Simulation summary

Ti diffusing along a symmetric Σ5 (310)[001] tilt boundary in BCC molybdenum; RPBE (remark: the same calculation in r2SCAN missed its lab check); vacancy-mediated migration barrier of substitutional Ti on Mo sites along [001], as an Ti–vacancy pair 1.62 eV; vacancy-mediated migration barrier of substitutional Ti on Mo sites along [1-30], as an Ti–vacancy pair 1.62 eV; Em^[001] (Ti interstitial/interstitialcy) 0.77 eV; Em^[1-30] (Ti interstitial/interstitialcy) 1.19 eV